Q: What does HSE give for In3TaO7 [C2221]?
A: The calculated E_g is 2.73 eV.

Task: estimate the HSE result for Heusler Ru₂TaGa.
Answer: calculated E_g 0.31 eV

Q: What does HSE give for monoclinic Sc₁₀Pt₄Cu₃Ag₃Sn₆Sb₄ [P2, monoclinic]?
A: The calculated E_g is 0.00 eV.

Q: What does r²SCAN+U give for Mg15TiV4O20 [P-1]?
A: The calculated E_g is 1.70 eV.

Task: estimate the GW (G0W0 from r²SCAN) result for monoclinic BiAs₃O₆ [P2₁, monoclinic] (start: r²SCAN).
Answer: calculated E_g 4.75 eV

Q: What does r²SCAN+D4 give for tetragonal HfTe [P4/nmm, tetragonal]?
A: The calculated E_g is 0.00 eV.

Q: What does DD-r²SCANH with spin-orbit coupling give for monoclinic ZnBe₃Se₄ [Cm, monoclinic]?
A: The calculated E_g is 3.79 eV.

Task: estimate the HSE result for monoclinic Tl₃NdSe₃ [P2₁/m, monoclinic] (remark: 4f levels left out).
Answer: calculated E_g 1.51 eV